{"formula": "Sc2ZrS4", "sg": "Cmmm", "xc": "HSE12s", "volume [Å³ per atom]": 20}
{"formula": "YAgCuSi2", "sg": "I-4m2", "xc": "r²SCAN", "volume [Å³ per atom]": 17}
{"formula": "Ca2TaO3", "sg": "C2/m", "case": "on the lattice of Ca2VO3", "xc": "GGA-PBEsol", "remark": "doubtful: a missing or small moment may come from starting with too little spin, or none", "density of states within about 0.4 eV of the Fermi level [states/eV per atom]": 0.276}
{"formula": "SrCaO4", "sg": "C2", "xc": "PBEsol+D3(BJ)", "remark": "doubtful: it includes the strain energy of another functional's geometry", "energy of formation [eV per atom]": -2.1}
{"formula": "In5P4Sb", "sg": "Cm", "case": "under uniaxial strain of +2% in the [100] direction", "xc": "HSE", "calculated smallest direct gap [eV]": 0.611, "energy relative to the unstrained cell [meV/atom]": 3.383, "uniaxial stress, positive in tension [GPa]": 1.984}
{"formula": "La2Cu2SbP", "sg": "P-6m2", "xc": "r²SCAN", "resistivity times mean free path, ρλ (along c) [10⁻¹⁶ Ω m²]": 31.09}
{"formula": "Pb3P4", "sg": "P-43m", "xc": "PET-OMat-S (machine-learned potential)", "bulk modulus [GPa]": 31}
{"formula": "Fr2CsK3I6", "sg": "C2/m", "xc": "r²SCAN", "density [g/cm³]": 3.846, "mean distance to the nearest neighbour [Å]": 3.664, "lattice constant a [Å]": 9.104, "lattice constant b [Å]": 15.77, "lattice constant c [Å]": 9.278, "β of the conventional cell [°]": 109.1}
{"formula": "Ti3TaNb2Mo3Al3", "sg": "Cmm2", "xc": "BLYP", "volume [Å³ per atom]": 17}
{"formula": "Mg5Ga", "sg": "R32", "xc": "HSE", "calculated band gap [eV]": 0.0}
{"formula": "ZrWN", "sg": "P31m", "case": "in the unit cell of TiWN", "xc": "r²SCAN", "resistivity at 300 K [μΩ cm]": 24}
{"formula": "OsGa2", "sg": "I4/mmm", "case": "on the lattice of OsAl2", "xc": "HSE", "calculated smallest direct gap [eV]": 1.802}